With HSE06 ΔSCF on r2SCAN+rVV10 geometries, we obtain for a surface Si atom (bonded to 3 N, and to O of the adsorbate; 0.2 Å above the adsorbate-free surface's top heavy atom) beside intact adsorbed H2O on pristine (10-10) facet of β-phase Si3N4 (adsorption density 0.76 nm⁻²) (remark: its lab check passed, but had no case like this) a binding energy Eb of the silicon 2p3/2 level with respect to the vacuum level of the surface without adsorbates (calibrated to one measured line) of 108.66 eV and a Si 2p3/2 CLS relative to the substrate component of 1.22 eV. Calculations on a Si atom (bonded to 4 O, and to O of the surface) of intact adsorbed Si(OEt)4 on bare m-HfO2(001) surface (adsorption density 0.95 nm⁻²) with r2SCAN ΔSCF on r2SCAN+rVV10 geometries (remark: its lab check passed, but had no case like this; the surface is metastable, as it has a lower form; partly dissociated, with a bond stretched by over 18%; at best metastable, as a reacted form is lower) yield a binding energy Eb of the silicon 2p3/2 level with respect to the vacuum level of the surface without adsorbates (calibrated to one measured line) of 108.10 eV. Calculations on a surface Si atom (bonded to 3 Si, and to O of the adsorbate; 0.3 Å below the adsorbate-free surface's top heavy atom; one of 2 alike) beside reacted RuO4 (inserted into a surface Si-Si bond) on clean (100) surface of silicon with p(2×2) ordering of buckled dimers (adsorption density 0.85 nm⁻²) with PBEsol ΔSCF on r2SCAN+rVV10 geometries (remark: its lab check passed, but had no case like this; other products may be lower) yield a binding energy Eb of the silicon 2p3/2 level with respect to the vacuum level of the surface without adsorbates (calibrated to one measured line) of 104.54 eV and a Si 2p3/2 CLS relative to the substrate component of 0.20 eV. Calculations on a Si atom (in Cl5Si2; bonded to 3 Cl and Si) of reacted Si2Cl6 (split into Cl5Si2 (on Ge) and Cl (on Si)) on p(2×2) asymmetric-dimer phase of clean Si0.5Ge0.5(100) (adsorption density 0.82 nm⁻²) with HSE06 ΔSCF on r2SCAN+rVV10 geometries (remark: its lab check passed, but had no case like this; one random arrangement of the alloy; other products may be lower) yield a binding energy Eb of the silicon 2p3/2 level with respect to the vacuum level of the surface without adsorbates (calibrated to one measured line) of 107.90 eV and a Si 2p3/2 CLS relative to the substrate component of 3.68 eV.